First-principles data

Crystal & Space group & Case & Method & Result \\
\hline
orthorhombic tungsten monoboride & - & (100) slab, 7.9 Å slab & r²SCAN+rVV10 & density of states within about 0.2 eV of the Fermi level 0.456 states/eV per atom \\
Bi₂PoSe₂ & R3m & ultrathin sheet, 1 layer thick & vdW-DF-C09 & energy of formation -0.24 eV/atom \\
ScAu₂Zn₂Ga & P3̄m1 & (112̄0) slab, 8.9 Å slab & HSE06 & density of states within about 0.2 eV of the Fermi level 0.273 states/eV per atom \\
ordered Cd₀.₅Hg₀.₅S₀.₂₅Te₀.₇₅ & R3m & (112̄0) slab, 9.0 Å slab & PBEsol+D3(BJ) & calculated band gap 1.23 eV \\